We ran PBE+U on NiMn4O5 (Amm2, No. 38) and found that its atomic volume is 12.9 Å³/atom.

When Ga6InP2Sb5 (R3m, No. 160) is calculated with SevenNet-l3i5 (machine-learned potential), the atomic volume is 27.5 Å³/atom.

We ran r2SCAN on L10 AuPd and found that its atomic volume is 16.2 Å³/atom.

When BaAl2TiO6 (R32) is calculated with PBE+U, the atomic volume is 11.1 Å³/atom.